First-principles data

Formula; Case; Method; Remark; W 4f7/2 core-level binding energy relative to EF (calibrated against one experimental peak) [eV]; XPS chemical shift of W 4f7/2 from the substrate component [eV]
bare W(110); "surface W atom (bonded to H and 10 W, and to C of the adsorbate; level with the adsorbate-free surface's top heavy atom) beside intact adsorbed (benzene)(1,3-cyclohexadiene)ruthenium, coverage 0.88 per nm²"; PBEsol ΔSCF on r2SCAN+rVV10 geometries; "its lab check passed, but had no case like this; partly dissociated, with a bond stretched by over 18%"; 31.12; -0.27